DFT results

Task: estimate the r2SCAN result for Sc5AgZn4 (P4/mmm).
Answer: resistivity × MFP, worst axis 15.6 ×10⁻¹⁶ Ω m²

Task: estimate the r2SCAN result for BaGaB4O8(OH)·H2O (P-1).
Answer: energy separation between the two highest valence bands 0.01 eV